| crystal | space group | system | functional | result |
|---|---|---|---|---|
| Ti3NiAl2N | Fd-3m, No. 227 | - | r²SCAN | free-carrier plasma frequency 1.62 eV; root-mean-square Fermi velocity 2.16 ×10⁵ m/s; λ × ρ0 41.5 ×10⁻¹⁶ Ω m² |
| Ca2RhCuGa | Imm2, No. 44 | - | r²SCAN | ħω_p (intraband, unscreened) 4.43 eV; smallest eigenvalue of the unscreened plasma frequency tensor 2.78 eV; lowest plasmon excitation energy 11.57 eV; −ε′/ε″ (633 nm) 0.11; αs (opaque sample) 39 %; visible light transmission (VLT) through a 10 nm film 35 % |
| Ni2PdCu9 | P4/mmm | - | r²SCAN | modulus of rigidity (G) 55.5 GPa; Young modulus 151 GPa; ν 0.36; crystallographic density Dx 9.53 g/cm³; K 175 GPa; universal anisotropy 1.8 |
| Ti2TeS2 | P21/m, No. 11 | - | r²SCAN | n(S 3p) per atom summed over filled states 4.7; band center ε_3p − EF of occupied S states -4.58 eV |
| Ca2Rh5GaSi2 | P4/mbm, No. 127 | - | r²SCAN | ε2^inter(0.5 eV) 38; ε2^inter(0.75 eV) 30; ε2^inter(1 eV) 35; ε2^inter(1.25 eV) 27; ε2^inter(1.5 eV) 21; ε2^inter(2 eV) 18 |
| AgAuZn | Cm, No. 8 | - | r²SCAN | ε2^inter(3 eV) 5.8; ε2^inter(5 eV) 4.0 |
| Zr4AlGe | P4/mcc, No. 124 | - | r²SCAN | C11 180 GPa; C12 74.1 GPa; C13 76.3 GPa; C33 221 GPa; C44 95.3 GPa; C66 69.1 GPa |
| Pt7AlSn2 | I4/mmm, No. 139 | - | r²SCAN | real part ε1 of the complex permittivity for 633 nm light -4.3; imaginary relative permittivity (2nk) at 633 nm 22 |
| La6CoRh | R-3, No. 148 | - | r²SCAN | ε2^inter(0.5 eV) 64; ε2^inter(0.75 eV) 48; ε2^inter(1 eV) 43; ε2^inter(1.25 eV) 34; ε2^inter(1.5 eV) 27; ε2^inter(2 eV) 19 |
| Sc4CSb2 | I4/mmm, No. 139 | 121Sb Mössbauer spectroscopy | r²SCAN | Sb IS vs. InSb 1.78 mm/s; Sb quadrupole interaction eQV_zz 2.38 mm/s; EFG tensor eigenvalue Vzz for Sb -5.42 ×10²¹ V/m²; EFG asymmetry parameter η at the Sb site 0.00 |
| Sr3Ni6Si2P4 | Immm, No. 71 | - | r²SCAN | mean atomic volume 16.6 Å3/atom |
| Sr2VO(AsO4)2 | Cc | - | HSE | calculated smallest valence-to-conduction band separation at the same k-point 3.24 eV |